LuOs2Si2 (space group I4/mmm) | DFT (PBE) (remark: doubtful: it includes the strain energy of another functional's geometry) | formation energy per atom -0.66 eV per atom
GeSn4SiN8 (space group Pm) | DFT (PBE) | formation energy per atom 0.12 eV per atom
ordered CdTe0.5Se0.5 (space group Cm) | PBE+D3(BJ) (remark: doubtful: it includes the strain energy of another functional's geometry) | formation energy per atom -0.44 eV per atom
Ti2GeSi3 (space group C2) | DFT (LDA) (remark: doubtful: it includes the strain energy of another functional's geometry) | formation energy per atom -0.61 eV per atom
In2AlBP4 (space group Cm) | DFT (LDA) (remark: doubtful: it includes the strain energy of another functional's geometry) | formation energy per atom -0.12 eV per atom
PtNiSi2 (space group Pmn21) | DFT (r2SCAN) | formation energy per atom -0.57 eV per atom
SrHfTe6 (space group Amm2) | DFT (LDA) (remark: doubtful: it includes the strain energy of another functional's geometry) | formation energy per atom -0.66 eV per atom
Li3AlGa2S3Se3 (space group Cm) | DFT (LDA) (remark: doubtful: it includes the strain energy of another functional's geometry) | formation energy per atom -0.99 eV per atom
YNbV5Sn6 (space group Cmm2) | DFT (PBE) | formation energy per atom -0.23 eV per atom
Al3GaAs4 (space group P-43m) | PET-OMAD-S (machine-learned potential) | formation energy per atom -0.40 eV per atom
GaAlNP (space group R3m) | r2SCAN+D3(BJ) (remark: doubtful: it includes the strain energy of another functional's geometry) | formation energy per atom -0.50 eV per atom
WSSe (space group R3m) | DFT (LDA) | formation energy per atom -0.80 eV per atom